DFT results

compound, theory, remark, result
CH₃OH* dissociation into CH₃* and OH* on Mo(321), harmonic transition-state theory on rev-vdW-DF2, this method missed its lab check on barriers, "decadic logarithm of the forward rate coefficient in s⁻¹ at 200 °C 6.3; decadic logarithm of the forward rate coefficient in s⁻¹ at 300 °C 7.7; decadic logarithm of the forward rate coefficient in s⁻¹ at 400 °C 8.6; log10 of the reverse rate constant in s⁻¹ at 300 °C, per site at unit coverages -13.4; log₁₀ of the surface reaction probability per collision from the gas phase at 300 °C -0.3"
carbon-depositing step CH₃C* → CH₃* + C* on the (101̄5) face of ruthenium, harmonic transition-state theory on r2SCAN+rVV10//rev-vdW-DF2, the same calculation in rev-vdW-DF2 missed its lab check on barriers, "decadic logarithm of the forward rate coefficient in s⁻¹ at 200 °C 1.3; decadic logarithm of the forward rate coefficient in s⁻¹ at 300 °C 3.3; decadic logarithm of the forward rate coefficient in s⁻¹ at 400 °C 4.7; log10 of the reverse rate constant in s⁻¹ at 300 °C, per site at unit coverages 1.1"